LDA predicts that Ag$_{4}$SiGeSe$_{2}$S$_{4}$ (Cm, monoclinic) (remark: doubtful: it includes the strain energy of another functional's geometry) has a formation energy from the elements of -0.3 eV per atom.
LDA gives AsSb$_{3}$Se$_{4}$Te$_{2}$ (Pm, monoclinic) a formation energy from the elements of -0.1 eV per atom.
PET-OMat-S (machine-learned potential) gives WNbC$_{2}$ (R3m, rhombohedral) a formation energy from the elements of -0.2 eV per atom.
LDA+SOC gives PbGe3Si2N8 (R-3m) (remark: doubtful: it includes the strain energy of another functional's geometry) a formation energy from the elements of -0.3 eV per atom.
HSE06 gives PdNiGe (P4/nmm, tetragonal) a formation energy from the elements of -0.6 eV per atom.
TM predicts that Zr$_{4}$RuAlN$_{2}$ (P-6m2, hexagonal) (remark: doubtful: it includes the strain energy of another functional's geometry) has a formation energy from the elements of -1.1 eV per atom.
r2SCAN gives MnSn$_{2}$ (P4/mmm, tetragonal) (remark: not the ground state) a formation energy from the elements of 0.1 eV per atom. When MnSn2 (tetragonal, I4/mcm) is measured, the formation enthalpy is -27.4 kJ/mol (298 K).
PBEsol predicts that TiBiS$_{2}$ (P-6m2, hexagonal) has a formation energy from the elements of -1.0 eV per atom.
HSE06 predicts that ScPd$_{4}$AlGa$_{2}$ (P4/mmm, tetragonal) has a formation energy from the elements of -1.0 eV per atom.
r2SCAN predicts that La$_{2}$MgCd (P4/mmm, tetragonal) has a formation energy from the elements of -0.2 eV per atom.
PBEsol gives Pb$_{4}$SSe$_{2}$Te (Cmmm, orthorhombic) a formation energy from the elements of -0.5 eV per atom.
LDA predicts that Sr$_{2}$Se$_{3}$S$_{3}$ (P1, triclinic) (remark: doubtful: it includes the strain energy of another functional's geometry) has a formation energy from the elements of -1.1 eV per atom.
PET-OMat-S (machine-learned potential) gives FeIr4Ge3 (P4/mmm) a formation energy from the elements of 0.0 eV per atom.
HSE06 gives Ir$_{5}$Cd (P4/mmm, tetragonal) a formation energy from the elements of 0.1 eV per atom.
PBEsol gives Ti3Te (P63/mmc) a formation energy from the elements of -0.3 eV per atom.
PET-MAD-S 1.6 (machine-learned potential) predicts that TiZrSn$_{2}$As$_{2}$ (P4mm, tetragonal) has a formation energy from the elements of -0.5 eV per atom.
MACE-MPA-0 (machine-learned potential) gives Ru3NiAl4 (Pmmm) a formation energy from the elements of -0.7 eV per atom.
MS1 predicts that Cs$_{2}$BaCd$_{2}$O$_{4}$ (C2/m, monoclinic) has a formation energy from the elements of -1.5 eV per atom.
r2SCAN predicts that BaP2 (I41/amd) has a formation energy from the elements of -0.9 eV per atom.
BEEF-vdW gives Mg$_{3}$PCl$_{3}$ (Pm-3m, cubic) a formation energy from the elements of -1.5 eV per atom.
optB88-vdW gives Zr$_{4}$SeS (C2/m, monoclinic) (remark: doubtful: it includes the strain energy of another functional's geometry) a formation energy from the elements of -1.0 eV per atom.
BEEF-vdW predicts that SrAg$_{2}$GeP (I4mm, tetragonal) (remark: doubtful: it includes the strain energy of another functional's geometry) has a formation energy from the elements of -0.4 eV per atom.
rev-vdW-DF2 predicts that LaYS$_{3}$ (Cmcm, orthorhombic) has a formation energy from the elements of -2.4 eV per atom.
r2SCAN+rVV10+SOC gives PtCu$_{2}$Al$_{2}$ (Cm, monoclinic) a formation energy from the elements of -0.5 eV per atom.
r2SCAN predicts that SrSnSe$_{2}$ (Cm, monoclinic) has a formation energy from the elements of -1.4 eV per atom.
PBEsol gives In$_{2}$Al$_{3}$As$_{3}$Sb$_{2}$ (Imm2, orthorhombic) a formation energy from the elements of -0.2 eV per atom.
LDA predicts that Cs2KAt3 (P-3m1) has a formation energy from the elements of -1.6 eV per atom.
PET-OMAD-S (machine-learned potential) predicts that Ga$_{4}$SnSb$_{2}$Te (I-42m, tetragonal) has a formation energy from the elements of -0.1 eV per atom.
HSE06 predicts that FeInF$_{6}$ (R-3, rhombohedral) (remark: not the ground state) has a formation energy from the elements of -2.7 eV per atom.
r2SCAN+SOC predicts that YLu$_{3}$Zr$_{2}$P$_{6}$ (Amm2, orthorhombic) has a formation energy from the elements of -1.7 eV per atom.
revTPSS predicts that Ti$_{4}$RhCu$_{3}$ (P4mm, tetragonal) has a formation energy from the elements of -0.2 eV per atom.
LAK predicts that 2H-YCuO$_{2}$ (P6$_{3}$/mmc, hexagonal) (remark: doubtful: it includes the strain energy of another functional's geometry) has a formation energy from the elements of -2.7 eV per atom.